Within r²SCAN+U, GeV2O4 (Fd-3m) is found to have a theoretical minimum vertical gap between the valence and conduction bands of 1.25 eV.
Cs3Mn2P2H (I4/mmm) was studied in r²SCAN, where its formation energy per atom equals -0.54 eV/atom.
H1 Lu2 Nb1 O6 (P-1, #2) was studied in r²SCAN, where its theoretical bandgap energy equals 3.86 eV.
Within r²SCAN, Al3 Ti5 Zr1 (P-6m2, #187) is found to have a ρ_calc of 4.43 g cm⁻³, an energy above the convex hull of competing phases of 26 meV atom⁻¹, a cohesive energy Ec of 4.77 eV/atom and a Fermi-level density of states of 0.97 per eV per atom.
Within r²SCAN, H1 O2 Pa1 (P63/mmc, #194) is found to have a formation energy per atom of -2.65 eV/atom.
Ag2TiO3 (silver metatitanate) (Imm2, #44) was studied in r²SCAN+rVV10, where its magnetic moment per atom equals 0.00 μB/atom.
Cs3 S1 Te1 Tl1 (P-1, #2) was studied in HSE, where its theoretical minimum vertical gap between the valence and conduction bands equals 2.58 eV.
As1 B2 K1 O6 (Cc, #9) was studied in r²SCAN, where its magnetic moment per atom equals 0.00 μB/atom.
Within r²SCAN+U, Mg2SiO4 (dimagnesium silicate) (Fddd, #70) is found to have a ρ_calc of 3.21 g cm⁻³. When Mg2SiO4 (forsterite, Pnma) is measured, the density is 3.22 g/cm³ (theoretical density).
Within r²SCAN, Al5 La1 Pt1 Ti2 (P4mm, #99) is found to have a volume per atom of 18.4 A^3/atom.
La3 O10 Re2 (C2/m, #12) was studied in r²SCAN, where its formation energy per atom equals -2.86 eV/atom.
Within r²SCAN+U, AgFeBr4 (P-42c) is found to have a magnetic moment per atom of 0.00 μB/atom.
Within r²SCAN, Al2 Ni5 Y12 (Imm2, #44) is found to have a ρ_calc of 5.01 g cm⁻³, an energy above the convex hull of competing phases of 32 meV atom⁻¹ and a cohesive energy Ec of 4.49 eV/atom.
PaXeF9 (P1) was studied in r²SCAN+D4, where its formation energy per atom equals -2.50 eV/atom.
Within r²SCAN+U, Li2 O13 V5 (P1, #1) is found to have a volume per atom of 13.7 A^3/atom.
Within r²SCAN, Co1 Cr1 Te1 (F-43m, #216) is found to have a magnetic moment per atom of 1.00 μB/atom.